Q: What does DFT-LDA give for AgCl6Li5 [C2/m]?
A: The V/N is 16 Å³ per atom.

Task: estimate the PET-OMAD-S (machine-learned potential) result for CHf3N2 [P-3m1].
Answer: lowest optical phonon frequency at Γ (imaginary shown as negative) 103.2 cm⁻¹

Task: estimate the rev-vdW-DF2 result for B5GaN3P3 [P-6m2].
Answer: formation energy from the elements 0.1 eV/atom

Task: estimate the DFT-LDA result for Cd4S3Te [P3m1] (-1.2% (0001) biaxial strain).
Answer: ΔE vs. the undeformed cell 2.354 meV per atom and half-trace of the in-plane stress tensor (compression negative) -1.185 GPa